NOTi3 (space group C2/m) | DFT-r2SCAN | intermediate principal plasma energy normalized to the largest: 0.70 | solar-weighted absorptance of a planar surface: 40 % | visible light transmittance of a film 10 nm thick: 20 % | localized surface plasmon resonance quality factor −ε1/ε2 at 633 nm: 0.00 | power reflection coefficient at 633 nm: 58 % | absolute reflectance anisotropy between polarizations at 633 nm: 6 points
Ga9Pt2Y3 (space group Immm) | DFT-r2SCAN | intermediate principal plasma energy normalized to the largest: 0.96 | solar-weighted absorptance of a planar surface: 42 % | visible light transmittance of a film 10 nm thick: 18 % | localized surface plasmon resonance quality factor −ε1/ε2 at 633 nm: 0.00 | power reflection coefficient at 633 nm: 57 % | absolute reflectance anisotropy between polarizations at 633 nm: 8 points
NiAs-type AuSn | DFT-r2SCAN | intermediate principal plasma energy normalized to the largest: 1 | solar-weighted absorptance of a planar surface: 23 % | localized surface plasmon resonance quality factor −ε1/ε2 at 1550 nm: 0.86 | power reflection coefficient at 1550 nm: 81 % | absolute reflectance anisotropy between polarizations at 1550 nm: 1 points
Sc3Sn7 (space group Cmmm) | DFT-r2SCAN | intermediate principal plasma energy normalized to the largest: 0.96 | solar-weighted absorptance of a planar surface: 31 % | visible light transmittance of a film 10 nm thick: 15 % | localized surface plasmon resonance quality factor −ε1/ε2 at 633 nm: 0.34 | power reflection coefficient at 633 nm: 66 % | absolute reflectance anisotropy between polarizations at 633 nm: 3 points
TaMo2 (space group I4/mmm) | DFT-r2SCAN | intermediate principal plasma energy normalized to the largest: 1 | solar-weighted absorptance of a planar surface: 36 % | visible light transmittance of a film 10 nm thick: 18 % | localized surface plasmon resonance quality factor −ε1/ε2 at 633 nm: 0.01 | power reflection coefficient at 633 nm: 57 % | absolute reflectance anisotropy between polarizations at 633 nm: 2 points
LiNiCu3 (space group Cmcm) | DFT-r2SCAN | intermediate principal plasma energy normalized to the largest: 0.98 | solar-weighted absorptance of a planar surface: 30 % | visible light transmittance of a film 200 nm thick: 0.00 % | localized surface plasmon resonance quality factor −ε1/ε2 at 555 nm: 0.70 | power reflection coefficient at 555 nm: 66 % | absolute reflectance anisotropy between polarizations at 555 nm: 2 points
Hf2NbSn (space group Cmcm) | DFT-r2SCAN | intermediate principal plasma energy normalized to the largest: 0.99 | solar-weighted absorptance of a planar surface: 46 % | visible light transmittance of a film 10 nm thick: 23 % | localized surface plasmon resonance quality factor −ε1/ε2 at 633 nm: 0.00 | power reflection coefficient at 633 nm: 51 % | absolute reflectance anisotropy between polarizations at 633 nm: 4 points
Co13Fe4Sm2 (space group R3m) | DFT-r2SCAN | intermediate principal plasma energy normalized to the largest: 0.94 | solar-weighted absorptance of a planar surface: 37 % | visible light transmittance of a film 10 nm thick: 18 % | localized surface plasmon resonance quality factor −ε1/ε2 at 633 nm: 0.04 | power reflection coefficient at 633 nm: 58 % | absolute reflectance anisotropy between polarizations at 633 nm: 0 points
Ga2Ta (space group Cmmm) | DFT-r2SCAN | intermediate principal plasma energy normalized to the largest: 0.89 | solar-weighted absorptance of a planar surface: 46 % | visible light transmittance of a film 10 nm thick: 21 % | localized surface plasmon resonance quality factor −ε1/ε2 at 633 nm: 0.00 | power reflection coefficient at 633 nm: 53 % | absolute reflectance anisotropy between polarizations at 633 nm: 3 points
PtRb2Sb (space group Cmcm) | DFT-r2SCAN | intermediate principal plasma energy normalized to the largest: 0.33 | solar-weighted absorptance of a planar surface: 72 % | visible light transmittance of a film 10 nm thick: 57 % | localized surface plasmon resonance quality factor −ε1/ε2 at 633 nm: 0.00 | power reflection coefficient at 633 nm: 22 % | absolute reflectance anisotropy between polarizations at 633 nm: 15 points
AlCu2Sc (space group Fm-3m) | DFT-r2SCAN | intermediate principal plasma energy normalized to the largest: 1 | solar-weighted absorptance of a planar surface: 45 % | visible light transmittance of a film 200 nm thick: 0.00 % | localized surface plasmon resonance quality factor −ε1/ε2 at 555 nm: 0.38 | power reflection coefficient at 555 nm: 51 % | absolute reflectance anisotropy between polarizations at 555 nm: 0 points
SnGe (space group F-43m) | r2SCAN+rVV10 (remark: only rough, in a semimetal) | intermediate principal plasma energy normalized to the largest: 1